First-principles data

We ran DFT-PBEsol on Sr₂GeO₂S₂ (space group No. 12) and found that its arithmetic mean of the Voigt and Reuss shear moduli is 37.37 GPa, its Hill-averaged Young's modulus is 95.42 GPa, its ν (Hill average) is 0.277, its polycrystalline longitudinal elastic wave velocity vl is 5.180 km s⁻¹ and its vt (polycrystal) is 2.877 km s⁻¹.

We ran SCAN+rVV10 on Na2AgTl3S6 (space group C2/m) (+2.25% biaxial strain in the (001) plane) and found that its theoretical Eg (direct) is 0.272 eV.

We ran SCAN+rVV10 on MgZnNa₄Si₂Se₈ (space group No. 38) (at 3 gigapascals) and found that its theoretical band gap Eg is 1.74 eV.

We ran SOGGA on platinous sulfide (space group No. 216) and found that its electronic density of states near the Fermi level (within about 0.2 eV) is 0.866 states/eV per atom, its average vF is 6.167 10⁵ m/s and its energy relative to the P42/mmc phase is 462.0 meV atom⁻¹.